Computed values

compound	symmetry	case	functional	E_surf [J/m2]
FeB-type YNi	Pnma	(0 0 1)-oriented surface, 10.8 Å slab	PET-OMat-S (machine-learned potential)	1.16